Computed values

AuInPd6 (P4/mmm, tetragonal) by SevenNet-0 (machine-learned potential) (remark: without LO-TO splitting) -> highest Γ-point phonon frequency 160 cm⁻¹
Ag2PdSn (P3m1, trigonal) by PET-OMat-S (machine-learned potential) (remark: without LO-TO splitting) -> highest Γ-point phonon frequency 185 cm⁻¹